Formula	Symmetry	System	Theory	Remark	Result
NbWVSi6	No. 107	-	PBE	-	volume 13.8 Å³ per atom
Sc2In2YAlN6	Cm	-	PET-OMat-S (machine-learned potential)	-	lowest optical phonon at the zone centre (negative if imaginary) 76.41 cm⁻¹
MoSeTe	No. 187	+4.5% shear strain between [11-20] and [0001]	r²SCAN+rVV10	without LO-TO splitting	highest zone-center phonon 341 cm⁻¹
Pb2ZrTiO6	No. 99	-	PBEsol+U	-	hole mass (harmonic mean over directions) 0.562 m_e